Simulation summary

Q: What does HSE06 give for AsCaCo2P in I4mm, tetragonal?
A: The electronic DOS in a window of about ±0.2 eV centered on the Fermi energy is 0.282 states/eV per atom, the degree of spin polarisation around EF is 9.76 % and the largest atomic spin magnetic moment is 0.999 μ_B.

Q: What does HSE06 give for Ca3Ir2Sr2 in C2/m, monoclinic?
A: The minimum optical phonon frequency ω_min at the Γ point (imaginary modes negative) is 55.04 cm-1.

Task: estimate the r²SCAN result for Fe2Ge2Mg2N in C2/m, monoclinic ((010) plane strained biaxially by +0.5%).
Answer: electronic DOS in a window of about ±0.2 eV centered on the Fermi energy 0.496 states/eV per atom, elastic strain energy 0.268 meV per atom and avg. in-plane stress (+ = tension) 0.603 GPa

Task: estimate the optB86b-vdW result for GaIr2Sc in Fm-3m, cubic.
Answer: V/N 15 Å³ per atom

Q: What does HSE06 give for InZr2 in Cmcm, orthorhombic?
A: The V/N is 23 Å³ per atom.

Q: What does MS-PBEl give for AgCa2AlTe4 in I-42m (remark: doubtful: it includes the strain energy of another functional's geometry)?
A: The formation energy per atom is -0.9 eV per atom.

Q: What does r²SCAN give for CoPt5Si3 in I-4m2, tetragonal (remark: without LO-TO splitting)?
A: The highest Γ-point phonon frequency is 423 cm-1.

Task: estimate the PBEsol result for BaInNi4O7 in F-43m, cubic (AFM ↑↑↓↓) (remark: doubtful).
Answer: relative energy E_rel (ferromagnetic start = 0) 36.45 meV per Ni atom